perovskite cell of 8 CaTiO₃ units with co-substitution of 2 Ca by Ba and 2 Ti by Hf, one SQS, stress-free, space group Cc by r²SCAN+rVV10 (remark: not checked against measurements) → theoretical band gap 3.06 eV
co-substituted orthorhombic Hf₀.₅Zr₀.₅O₂ (space group Pbcn, No. 60) with 3.12% Y occupancy of the cation sites and 1.56% F occupancy of the anion sites, relaxed lattice parameters and positions (zero stress), one Zr₁₆Hf₁₅YO₆₃F SQS, no configurational averaging by PBEsol (remark: not checked against measurements) → theoretical band gap (counting any defect levels) 4.50 eV
non-polar orthorhombic (Pbcn) HfO2 with Al on 3.12% of the cation sites and H on 1.56% of the anion sites, stress-free, one quasi-random Hf31AlO63H cell by HSE06 on r²SCAN+rVV10 geometries (remark: not checked against measurements) → theoretical band gap (counting any defect levels) 6.24 eV
Ca-doped m-HfO₂ (P21/c), 6.25 cat% Ca, with 3.12% compensating O vacancies, in-plane lattice fixed to the polar phase's (001) plane at 0% biaxial strain, most stable orientation of this phase, one Hf₃₀Ca₂O₆₂ special quasirandom structure by PBEsol (remark: not checked against measurements) → theoretical band gap (counting any defect levels) 3.57 eV
polar orthorhombic (Pca21) Hf0.75Zr0.25O2 with Y on 12.5% of the cation sites and compensating vacancies on 3.12% of the O sites, stress-free, one quasi-random Hf21Zr7Y4O62 cell by r2SCAN (remark: not checked against measurements) → theoretical band gap (counting any defect levels) 4.30 eV
HfO₂ in the antipolar Pbca structure, dual-substituted on the cation sublattice with 6.25% Al and 6.25% Ta, in-plane lattice fixed to the polar phase's (001) plane at +2% biaxial strain, most stable orientation of this phase, one Hf₂₈Al₂Ta₂O₆₄ special quasirandom structure by PBEsol (remark: not checked against measurements) → theoretical band gap (counting any defect levels) 3.61 eV
In-substituted GaN in the layered hexagonal phase, kept flat, with In at 8.33% cation-site occupancy, on a wurtzite-phase (0001) template at -3% epitaxial strain, single quasirandom Ga₄₄In₄N₄₈ supercell by PBEsol (remark: the same calculation in HSE06 missed its lab check) → theoretical band gap (counting any defect levels) 1.19 eV
wurtzite AlN containing 4.17 at.% neodymium relative to total cations, relaxed lattice parameters and positions (zero stress), one Al₄₆Nd₂N₄₈ SQS, no configurational averaging by HSE06 on r²SCAN+rVV10 geometries (remark: this method missed its lab check; 4f levels left out) → theoretical band gap (counting any defect levels) 5.11 eV